Relaxed structures from a DFT study of Cl on S's site at the Zn core of the 30° Shockley partial in ZnS (F-43m)

They can include metastable forms and reference structures, such as a clean host or a free molecule. Learned potentials proposed many of the starting structures, and made any amorphous part.

The defect in the dipole's cell (ClS287Zn288, net moment 1 μB), relaxed in r2SCAN:
576
Lattice="20.4859 -18.6917 0.9476 19.2474 18.6917 -1.1336 0 0 15.2456" pbc="T T T"
Zn 12.672 9.666 -0.457
Zn 25.904 9.769 -0.526
S 12.697 12.024 -0.453
S 25.897 12.076 -0.485
S 21.555 5.834 -0.37
Zn 17.108 6.576 -0.367
Zn 23.733 6.643 -0.43
S 17.102 8.918 -0.397
S 23.715 8.959 -0.443
Zn 19.302 9.708 -0.394
S 19.316 12.042 -0.371
Zn 14.915 12.791 -0.379
Zn 21.52 12.845 -0.4
Zn 21.607 3.51 -0.286
S 21.553 15.174 -0.332
Zn 17.185 15.933 -0.29
Zn 19.601 0.386 -0.101
Zn 12.991 0.325 -0.025
Zn 26.062 0.481 0.036
Zn 24.191 -2.753 0.13
Zn 17.557 -2.73 0.089
S 15.391 -3.52 0.167
S 28.785 -3.462 0.243
Zn 28.754 -5.862 0.323
S 13.266 -6.655 0.359
Zn 11.035 -2.732 0.391
Zn 8.857 -5.836 0.558
S 35.448 -3.555 0.646
S 8.84 -3.541 0.643
Zn 31.054 -2.768 0.56
Zn 4.518 -2.707 0.747
S 37.784 -0.418 0.772
Zn 35.617 0.376 0.828
Zn 29.258 0.621 0.763
S 4.584 -0.374 0.853
S 31.282 -0.438 0.887
Zn 2.424 0.409 0.921
Zn 9.138 0.304 0.965
S 35.745 2.706 0.995
Zn 4.835 3.513 1.098
Zn 31.458 3.582 1.119
S 9.326 2.673 1.222
S 31.448 5.884 1.187
S 29.259 2.851 1.332
Zn 7.122 6.585 1.255
S 11.562 5.757 1.414
Zn 27.023 6.699 1.362
S 27.011 8.999 1.373
Zn 24.813 12.871 1.432
Zn 11.573 3.367 1.462
Zn 24.893 3.547 1.533
S 18.242 5.82 1.545
S 24.855 5.858 1.469
Zn 13.766 6.538 1.493
Zn 20.43 6.609 1.534
S 13.778 8.897 1.456
S 20.414 8.938 1.51
Zn 15.985 9.676 1.507
Zn 22.607 9.74 1.468
S 16.011 12.022 1.527
S 22.611 12.063 1.498
Zn 18.22 12.814 1.54
S 16.119 2.704 1.602
S 22.741 2.716 1.618
Zn 18.298 3.485 1.626
S 18.265 15.151 1.61
Zn 20.478 15.96 1.584
S 20.724 -0.404 1.82
S 27.388 -0.366 1.752
Zn 16.31 0.371 1.813
Zn 22.876 0.393 1.802
S 14.167 -0.415 1.884
S 23.084 -15.945 2.032
S 18.687 -3.511 2.003
S 25.365 -3.491 2.035
Zn 20.865 -2.735 1.983
Zn 18.705 -15.178 2.068
S 18.763 -12.846 2.134
S 25.375 -12.83 2.12
Zn 20.971 -12.057 2.105
S 20.988 -9.719 2.123
Zn 23.193 -8.949 2.128
S 16.556 -6.622 2.149
S 23.19 -6.602 2.09
Zn 18.741 -5.839 2.091
Zn 25.395 -5.85 2.129
Zn 14.26 -2.732 2.068
Zn 27.562 -2.721 2.077
Zn 14.408 -12.048 2.218
S 27.624 -9.74 2.194
Zn 16.584 -8.942 2.17
S 29.859 -6.625 2.241
S 14.392 -9.739 2.254
Zn 29.842 -9 2.287
Zn 12.16 -5.87 2.272
S 12.126 -3.584 2.26
Zn 9.972 -8.932 2.397
S 9.955 -6.632 2.446
Zn 32.088 -5.902 2.401
S 32.129 -3.546 2.478
S 5.58 -3.505 2.639
Zn 34.365 -2.775 2.557
Zn 7.796 -2.694 2.569
S 34.509 -0.43 2.73
Zn 38.885 0.39 2.686
S 1.321 -0.393 2.82
S 7.835 -0.388 2.751
Zn 5.706 0.406 2.764
Zn 32.372 0.423 2.793
Zn 34.697 3.518 2.912
S 5.93 2.746 3.004
S 32.486 2.734 3.017
Zn 8.202 3.432 3.113
Zn 30.35 6.671 3.104
Zn 28.14 3.618 3.233
S 8.221 5.805 3.168
S 28.144 5.913 3.245
Zn 10.448 6.536 3.304
S 10.458 8.91 3.258
Zn 25.902 9.77 3.288
S 25.897 12.077 3.327
S 12.764 2.665 3.409
S 26.015 2.742 3.439
S 14.91 5.799 3.41
S 21.555 5.832 3.439
Zn 17.107 6.577 3.444
Zn 23.733 6.639 3.378
S 17.101 8.918 3.415
S 23.714 8.957 3.367
Zn 12.672 9.666 3.357
Zn 19.301 9.708 3.417
S 12.698 12.024 3.366
S 19.316 12.043 3.441
Zn 14.916 12.791 3.434
Zn 21.52 12.846 3.411
S 19.442 2.713 3.542
Zn 14.95 3.449 3.487
Zn 21.612 3.507 3.516
S 21.553 15.175 3.48
Zn 17.185 15.933 3.523
Zn 26.183 0.434 3.631
S 10.931 -0.543 3.695
S 17.443 -0.404 3.734
S 24.041 -0.4 3.703
Zn 19.601 0.386 3.712
Zn 12.99 0.324 3.786
Zn 21.997 -15.17 3.942
S 22.011 -3.502 3.898
Zn 17.557 -2.73 3.901
Zn 24.2 -2.737 3.919
S 19.78 -15.965 3.968
S 22.063 -12.83 4.008
Zn 17.682 -12.056 4.047
Zn 24.281 -12.06 4.025
S 24.305 -9.711 4.037
Zn 19.882 -8.945 4.029
S 19.865 -6.612 3.998
S 26.53 -6.595 4.045
Zn 22.059 -5.842 3.989
S 15.391 -3.521 3.978
S 28.756 -3.441 4.018
S 15.481 -12.853 4.115
S 17.684 -9.729 4.071
Zn 26.522 -8.96 4.091
Zn 15.439 -5.836 4.057
Zn 28.741 -5.828 4.119
Zn 13.287 -8.959 4.168
S 13.266 -6.657 4.17
Zn 11.035 -2.732 4.202
S 11.08 -9.718 4.287
Zn 8.857 -5.836 4.369
Zn 31 -2.778 4.367
S 35.448 -3.554 4.46
S 8.84 -3.542 4.454
Zn 4.518 -2.706 4.559
S 37.782 -0.418 4.587
Zn 35.617 0.378 4.642
S 4.583 -0.374 4.666
S 31.203 -0.412 4.668
Zn 2.424 0.409 4.735
Zn 9.138 0.305 4.776
S 35.748 2.708 4.811
Zn 4.835 3.514 4.91
Zn 31.473 3.598 4.934
S 9.326 2.673 5.033
S 31.447 5.893 5
Zn 29.268 0.628 5.085
S 29.256 2.869 5.148
Zn 7.123 6.587 5.066
S 11.563 5.757 5.227
Zn 27.027 6.686 5.158
S 27.013 8.988 5.179
Zn 24.813 12.872 5.244
Zn 11.573 3.367 5.274
Zn 24.889 3.543 5.335
S 24.855 5.856 5.278
Zn 13.767 6.538 5.306
Zn 20.429 6.608 5.342
S 13.779 8.898 5.27
S 20.414 8.937 5.32
Zn 15.986 9.677 5.319
Zn 22.606 9.742 5.276
S 16.011 12.023 5.34
S 22.612 12.064 5.308
S 16.118 2.704 5.412
S 22.738 2.718 5.427
Zn 18.298 3.485 5.433
S 18.242 5.819 5.355
Zn 18.221 12.814 5.352
S 18.264 15.152 5.423
Zn 20.478 15.96 5.396
S 20.737 -0.401 5.625
S 27.33 -0.39 5.579
Zn 16.307 0.37 5.623
Zn 22.898 0.395 5.589
S 14.165 -0.416 5.695
S 23.083 -15.944 5.844
S 18.69 -3.508 5.813
S 25.363 -3.49 5.841
Zn 20.868 -2.732 5.789
Zn 18.709 -15.177 5.882
S 18.764 -12.845 5.946
S 25.375 -12.829 5.932
Zn 20.972 -12.056 5.917
S 20.988 -9.718 5.934
Zn 23.194 -8.948 5.939
S 23.189 -6.602 5.901
Zn 18.743 -5.837 5.901
Zn 25.392 -5.847 5.937
Zn 27.573 -2.754 5.886
Zn 14.259 -2.733 5.88
Zn 14.411 -12.044 6.03
S 27.624 -9.738 6.005
Zn 16.585 -8.94 5.981
S 16.558 -6.62 5.96
S 29.852 -6.612 6.042
S 14.393 -9.736 6.065
Zn 29.839 -8.988 6.095
Zn 12.159 -5.871 6.083
S 12.125 -3.585 6.071
Zn 9.972 -8.935 6.206
Zn 32.08 -5.89 6.21
S 9.955 -6.635 6.257
S 32.113 -3.529 6.281
Zn 34.356 -2.776 6.365
Zn 7.796 -2.694 6.38
S 5.581 -3.505 6.451
S 34.487 -0.429 6.535
Zn 38.881 0.39 6.502
S 1.318 -0.393 6.633
S 7.836 -0.388 6.562
Zn 5.707 0.406 6.575
Zn 32.356 0.421 6.594
Zn 34.696 3.518 6.725
S 5.931 2.747 6.816
S 32.48 2.732 6.831
Zn 8.203 3.433 6.924
Zn 30.352 6.677 6.92
S 8.221 5.807 6.979
Zn 28.122 3.638 7.06
S 28.142 5.924 7.057
Zn 10.448 6.539 7.114
S 10.457 8.915 7.065
Zn 25.905 9.767 7.093
S 25.898 12.074 7.137
S 12.765 2.665 7.221
S 14.912 5.798 7.222
S 21.554 5.834 7.248
Zn 23.73 6.647 7.18
S 17.103 8.917 7.226
S 23.714 8.962 7.175
Zn 12.671 9.673 7.167
Zn 19.303 9.707 7.228
S 12.693 12.033 7.174
Zn 14.913 12.795 7.244
Zn 21.521 12.844 7.222
S 26.005 2.748 7.251
Zn 14.951 3.449 7.298
Zn 21.606 3.509 7.32
Zn 17.108 6.575 7.256
S 19.318 12.041 7.252
S 21.555 15.173 7.29
Zn 17.18 15.934 7.334
Zn 26.151 0.442 7.432
S 19.438 2.713 7.351
S 10.931 -0.543 7.507
S 17.442 -0.404 7.542
S 24.022 -0.402 7.517
Zn 19.599 0.386 7.51
Zn 12.99 0.324 7.598
S 22.007 -3.504 7.708
Zn 17.557 -2.73 7.711
Zn 24.195 -2.741 7.719
S 19.78 -15.966 7.782
Zn 21.997 -15.17 7.754
S 22.062 -12.83 7.82
Zn 24.28 -12.061 7.837
S 24.304 -9.711 7.848
Zn 19.881 -8.946 7.84
S 19.864 -6.613 7.809
Zn 22.057 -5.844 7.798
S 15.391 -3.52 7.789
S 28.752 -3.444 7.841
S 15.478 -12.854 7.927
Zn 17.681 -12.057 7.858
S 17.683 -9.73 7.882
Zn 26.521 -8.961 7.901
S 26.528 -6.596 7.855
Zn 15.439 -5.836 7.868
Zn 28.74 -5.833 7.928
Zn 13.288 -8.957 7.98
S 13.266 -6.655 7.982
Zn 11.036 -2.732 8.014
S 11.08 -9.714 8.099
Zn 8.858 -5.837 8.179
Zn 30.996 -2.776 8.183
S 8.841 -3.542 8.265
S 35.44 -3.55 8.269
Zn 4.519 -2.706 8.369
S 37.766 -0.415 8.397
S 4.585 -0.374 8.476
S 31.181 -0.406 8.48
Zn 2.426 0.41 8.544
Zn 35.596 0.378 8.456
Zn 9.139 0.305 8.587
S 35.74 2.707 8.625
Zn 4.836 3.514 8.721
S 9.326 2.674 8.844
Zn 31.472 3.598 8.755
S 31.445 5.892 8.814
Zn 7.123 6.587 8.877
Zn 29.262 0.637 8.97
S 29.249 2.876 8.961
S 11.562 5.758 9.037
Zn 27.026 6.694 8.972
S 27.013 8.994 8.99
Zn 11.574 3.368 9.085
Zn 24.867 3.574 9.13
S 24.849 5.877 9.085
Zn 13.767 6.538 9.115
S 13.779 8.898 9.078
S 20.415 8.937 9.132
Zn 15.987 9.676 9.128
Zn 22.608 9.74 9.09
S 16.012 12.022 9.147
S 22.612 12.062 9.12
Zn 24.814 12.871 9.053
S 16.119 2.703 9.224
S 22.729 2.721 9.236
Zn 18.299 3.484 9.245
S 18.243 5.819 9.167
Zn 20.431 6.608 9.153
Zn 18.221 12.813 9.161
S 18.266 15.151 9.229
Zn 20.479 15.959 9.205
S 20.715 -0.405 9.434
S 27.314 -0.397 9.383
Zn 16.31 0.37 9.434
Zn 22.862 0.397 9.387
S 14.167 -0.415 9.506
S 18.687 -3.511 9.625
S 25.354 -3.496 9.65
Zn 20.865 -2.736 9.6
S 23.085 -15.944 9.655
Zn 18.703 -15.178 9.694
S 25.376 -12.829 9.743
Zn 20.969 -12.058 9.729
S 20.986 -9.72 9.746
Zn 23.192 -8.951 9.75
S 23.186 -6.604 9.712
Zn 25.39 -5.857 9.748
Zn 18.741 -5.839 9.711
Zn 27.555 -2.765 9.703
Zn 14.259 -2.733 9.691
S 18.761 -12.846 9.758
Zn 14.409 -12.045 9.843
S 27.624 -9.737 9.816
Zn 16.583 -8.941 9.792
S 16.556 -6.622 9.772
S 14.391 -9.737 9.877
Zn 29.841 -8.992 9.905
S 29.854 -6.614 9.85
Zn 12.16 -5.87 9.895
S 12.126 -3.585 9.883
Zn 9.973 -8.932 10.019
Zn 32.08 -5.884 10.023
S 9.955 -6.633 10.069
S 32.105 -3.521 10.099
Zn 34.35 -2.771 10.176
Zn 7.797 -2.694 10.191
S 5.581 -3.505 10.262
S 34.462 -0.425 10.349
Zn 38.885 0.391 10.304
S 1.321 -0.393 10.44
S 7.836 -0.388 10.373
Zn 5.707 0.406 10.387
Zn 32.319 0.419 10.442
Zn 34.683 3.515 10.54
S 5.931 2.746 10.627
S 32.467 2.732 10.652
Zn 8.203 3.432 10.736
Zn 30.35 6.676 10.738
S 8.221 5.806 10.79
Zn 28.134 3.64 10.879
S 28.139 5.928 10.869
Zn 10.448 6.538 10.926
S 10.457 8.914 10.877
Zn 25.904 9.771 10.905
S 25.897 12.077 10.948
Zn 26.022 0.538 11.044
S 12.765 2.665 11.032
S 14.912 5.799 11.032
Zn 23.732 6.643 11.003
S 17.103 8.917 11.037
S 23.715 8.959 10.991
Zn 12.672 9.668 10.975
Zn 19.303 9.707 11.04
S 12.696 12.027 10.979
Zn 21.521 12.845 11.034
S 25.988 2.805 11.052
Zn 14.952 3.449 11.109
Zn 21.606 3.512 11.136
S 21.554 5.835 11.062
Zn 17.109 6.576 11.067
S 19.317 12.042 11.063
Zn 14.916 12.792 11.052
S 21.554 15.174 11.102
Zn 17.185 15.933 11.14
S 19.439 2.713 11.165
S 10.932 -0.542 11.319
S 23.986 -0.407 11.322
Zn 19.598 0.386 11.33
S 17.441 -0.405 11.356
Zn 12.991 0.325 11.409
S 22.007 -3.504 11.522
Zn 17.556 -2.731 11.523
Zn 24.195 -2.747 11.523
S 19.781 -15.966 11.591
Zn 21.998 -15.17 11.564
S 22.062 -12.83 11.631
Zn 24.281 -12.062 11.648
S 19.861 -6.614 11.62
Zn 22.054 -5.846 11.609
S 15.391 -3.521 11.601
S 15.474 -12.856 11.739
Zn 17.677 -12.059 11.671
S 17.681 -9.731 11.694
S 24.304 -9.711 11.659
Zn 26.521 -8.963 11.713
Zn 19.879 -8.948 11.652
S 26.529 -6.594 11.668
Zn 15.439 -5.837 11.68
Zn 28.748 -5.847 11.735
S 28.758 -3.44 11.651
Zn 13.288 -8.958 11.793
S 13.266 -6.656 11.794
Zn 11.036 -2.732 11.825
S 11.08 -9.714 11.912
Zn 8.858 -5.836 11.991
Zn 31.011 -2.737 12.011
S 35.449 -3.554 12.07
S 8.841 -3.541 12.077
Zn 4.519 -2.707 12.181
S 37.781 -0.418 12.199
Zn 35.616 0.378 12.247
S 4.584 -0.374 12.287
S 31.116 -0.388 12.316
Zn 9.139 0.305 12.399
Zn 2.424 0.409 12.355
S 35.745 2.706 12.429
Zn 4.835 3.513 12.532
Zn 31.431 3.581 12.579
S 31.439 5.883 12.629
S 9.326 2.673 12.656
Zn 7.123 6.586 12.689
S 29.212 2.87 12.778
S 11.562 5.757 12.848
Zn 27.022 6.699 12.784
S 27.011 8.999 12.801
Zn 11.573 3.367 12.896
S 24.853 5.861 12.907
Zn 13.767 6.538 12.927
S 13.779 8.898 12.889
S 20.414 8.938 12.944
Zn 15.986 9.676 12.94
Zn 22.608 9.74 12.902
S 22.612 12.063 12.932
Zn 24.814 12.871 12.866
S 16.119 2.704 13.036
Zn 24.875 3.55 12.987
S 18.243 5.819 12.979
Zn 20.431 6.608 12.968
S 16.011 12.023 12.959
Zn 18.22 12.814 12.973
S 18.264 15.152 13.041
Zn 20.478 15.959 13.017
Cl 27.169 -0.399 13.114
S 22.73 2.724 13.055
Zn 18.299 3.485 13.059
Zn 16.309 0.371 13.248
Zn 22.873 0.41 13.22
S 14.167 -0.415 13.318
S 20.724 -0.403 13.25
S 18.687 -3.511 13.436
Zn 20.864 -2.734 13.415
Zn 29.351 0.668 13.379
S 23.084 -15.945 13.466
Zn 18.705 -15.178 13.503
Zn 20.969 -12.059 13.54
S 23.179 -6.609 13.524
Zn 18.74 -5.839 13.524
S 25.342 -3.499 13.472
Zn 14.259 -2.732 13.503
S 18.762 -12.847 13.569
S 25.375 -12.83 13.554
S 20.985 -9.721 13.557
S 27.624 -9.739 13.628
Zn 23.19 -8.956 13.562
Zn 16.582 -8.944 13.605
S 16.556 -6.623 13.583
Zn 25.379 -5.873 13.563
Zn 27.578 -3.031 13.558
Zn 14.402 -12.051 13.656
S 14.39 -9.741 13.689
Zn 29.841 -8.994 13.717
S 29.854 -6.616 13.665
Zn 12.16 -5.87 13.707
S 12.126 -3.584 13.694
Zn 9.972 -8.931 13.831
Zn 32.085 -5.897 13.829
S 9.955 -6.631 13.88
S 32.13 -3.539 13.896
Zn 34.372 -2.78 13.983
Zn 7.796 -2.694 14.003
S 5.58 -3.505 14.073
S 34.525 -0.439 14.146
Zn 38.882 0.39 14.116
S 7.835 -0.388 14.185
Zn 5.706 0.405 14.198
Zn 32.385 0.367 14.214
S 1.32 -0.393 14.253
Zn 34.681 3.508 14.345
S 5.931 2.746 14.439
S 32.477 2.703 14.447
Zn 8.202 3.431 14.547
Zn 30.35 6.681 14.547
S 8.221 5.805 14.602
Zn 28.159 3.677 14.711
S 28.133 5.956 14.686
Zn 10.448 6.536 14.737
S 10.457 8.912 14.689
S 12.764 2.665 14.844
S 14.911 5.799 14.844
S 26.028 2.743 14.874
Zn 14.951 3.449 14.921
S 19.439 2.713 14.978
S 10.931 -0.542 15.13
S 23.99 -0.417 15.141
S 17.443 -0.404 15.168
S 22.003 -3.508 15.333
S 19.78 -15.966 15.401
Zn 21.997 -15.171 15.376
S 22.062 -12.831 15.442
S 19.861 -6.615 15.433
Zn 22.053 -5.848 15.427
S 15.476 -12.861 15.549
Zn 17.677 -12.061 15.481
Zn 24.28 -12.062 15.46
S 17.681 -9.733 15.505
S 24.304 -9.712 15.471
Zn 26.521 -8.965 15.525
Zn 19.879 -8.949 15.464
S 26.531 -6.597 15.479
Zn 15.44 -5.836 15.492
Zn 13.289 -8.956 15.604
S 11.081 -9.71 15.723
